Calculated properties

| formula | symmetry | system | theory | remark | Si-29 contact hyperfine constant [MHz] | ²⁹Si dipolar hyperfine coupling T (A∥ = a<sub>iso</sub> + 2T) [MHz] |
|---|---|---|---|---|---|---|
| Si | - | B<sub>Si</sub>–Au<sub>Si</sub> complex, charge +1, spin 1/2, about C3v symmetry, nucleus: Si with 1 B at 2.06 Å and 3 Si at 2.38 to 2.39 Å, 2.06 Å from the atom with the most spin, mean of 3 alike | PBEsol on HSE06 geometries | sensitive to the k-mesh; rough, as it's sensitive to the k-mesh; the isotropic part lacks core polarization | 7.48 | -1.05 |
| 4H-SiC | P63mc | B on C's site next to F on C's site, 4H polytype, charge +1, spin 1/2, on the quasi-cubic site of C and the quasi-cubic site of C, about C1 symmetry, nucleus: Si with 4 C at 1.87 to 1.90 Å, 3.12 Å from the atom with the most spin | hybrid DFT (HSE06) | this charge is never the stable one; the isotropic part lacks core polarization | -93.0 | -1.16 |